delafossite YCuO2 [R-3m], (11-20) surface, ending in YCuO2 over YCuO2, from the bulk band edges by r²SCAN => electron affinity (EA) 1.24 eV
C₄H₇N₈NaO₃(1 0 0) surface [P1̄], H-terminated, with HON beneath, from the bulk band edges by HSE06 => electron affinity (EA) 2.33 eV
BaSnS₂(0 0 1) surface [P2₁/c], S-terminated, with Sn beneath, from the bulk band edges by HSE06 => electron affinity (EA) 2.23 eV
Zn₂Sn₂AsP₃(1 0 0) surface [C2], terminated by a half-occupied layer of AsP, with ZnSn beneath, from the bulk band edges by HSE06 => electron affinity (EA) 4.08 eV
Bi₆TeO₁₂(213̄4) surface [R3̄], terminated by 2 O, with 2 O and Bi₆TeO₄ beneath, from the bulk band edges by r²SCAN => electron affinity (EA) 3.08 eV
spinel magnesium gallate(1 0 0) surface [Fd3̄m], terminated by a half-occupied layer of Mg, with 2 O beneath, from the bulk band edges by r²SCAN => electron affinity (EA) 2.84 eV
B4 magnesium selenide(213̄0) surface, MgSe-terminated, with MgSe beneath, from the bulk band edges by HSE06 => electron affinity (EA) 3.20 eV
Zn₃Se₂S(0 1 0) surface [Cc], Zn₂SeS-terminated, with Zn₂SeS beneath, from the bulk band edges by r²SCAN => electron affinity (EA) 3.93 eV
Sr₂LaCu₂GaO₇(1 0 0) surface [Ima2], terminated by a half-occupied layer of La, with 2 O beneath, from the bulk band edges by HSE06 (remark: The ionisation energy lies outside the usual range, so it may be wrong) => electron affinity (EA) -0.61 eV
anti-bixbyite zinc nitride(1 1 0) surface, Zn-terminated, with Zn₂N beneath, from the bulk band edges by HSE06 => electron affinity (EA) 3.66 eV
CuB4O7 [Cmcm], (010) surface, ending in O over 2 B (out of B2O4), Cu, 4 O (out of B2O4) and 2 O, from the bulk band edges by HSE06 => electron affinity (EA) 3.29 eV
Ba3Sr3As2P4 [P-62m], (11-20) surface, ending in half a plane of Sr over 2 Ba, from the bulk band edges by r2SCAN+rVV10 => electron affinity (EA) 1.98 eV